First-principles data

crystal  symmetry  functional  bulk modulus [GPa]
orthorhombic HfWPd2Si2  Pmn21, No. 31  SevenNet-0 (machine-learned potential)  197
monoclinic Co2PdNi6  C2/m, No. 12  EAM (force field)  174
tetragonal Ba3Mg2Zn  P4/mmm, No. 123  MACE-MPA-0 (machine-learned potential)  19
HfTiTe2  P-62m  PET-OMat-S (machine-learned potential)  96